Simulation summary

- orthorhombic F8Ga2InRb (No. 59): r2SCAN+rVV10 total magnetic moment per atom 0.00 Bohr magnetons per atom
- tetragonal Sb3SrTh5 (No. 139): r2SCAN+rVV10 formation enthalpy -0.79 eV atom⁻¹
- tetragonal ordered Mg0.8Zn0.2O (No. 87): DFT-HSE06 (remark: or more) minimum vertical separation between the two lowest conduction bands near the CBM (HSE06) 3 eV, smallest vertical energy difference, up to 5 eV, between the electron band and the next band near the conduction band edge in HSE06 5.00 eV
- cubic As7Tc3 (No. 229): DFT-HSE06 theoretical energy band gap 0.00 eV
- Nd3YAl4O12 (R-3c), (01-12) surface: DFT-r2SCAN surface energy per unit area 1.59 J/m²
- Hf3TeS (P4/nmm): r2SCAN+D4 V/N 21.7 Å^3/atom
- tetragonal BaFSbZn (No. 129): r2SCAN+rVV10 ρ_calc 6.02 g/cc, formation energy ΔEcp relative to the most competing phases -27 meV/atom, atomisation energy per atom 3.93 eV atom⁻¹
- orthorhombic BeCdS2 (No. 33): DFT-r2SCAN bulk modulus 76 GPa
- Ba7Si21N32 (Pm): DFT-r2SCAN V/N 12.5 Å^3/atom
- (11-20) hexagonal AcAl9Co2 surface (No. 191), nonmagnetic calculation: DFT-r2SCAN surface energy per unit area 1.50 J/m²
- rhombohedral CoNiO2 (No. 166): r2SCAN+U ρ_calc 6.61 g/cc, formation energy ΔEcp relative to the most competing phases 3 meV/atom
- orthorhombic BeLi2S2 (No. 72): DFT-r2SCAN V/N 14.8 Å^3/atom